First-principles data

Calculations on an H atom (of a hydroxyl; nearest O at 0.968 and 2.80 Å; its O has Zn at 2.00 Å (which has 3 O), Zn at 2.04 Å (5 O)) at interstitial H (charge -1; as a hydroxyl; nearest metals Zn at 2.5 Å, Zn at 2.5 Å, Zn at 3.2 Å, Ga at 3.6 Å and In at 3.6 Å) in amorphous InGaZnO4 of low density (4.75 g/cm³) with r²SCAN (remark: such values missed their lab check, which had only other elements; a learned potential made the glass; metals trap two of the electrons, and in HSE06 such forms are almost never as stable as charge +1) yield a C_Q(²H) of 0.302 MHz and a quadrupolar asymmetry parameter η_Q of 0.03.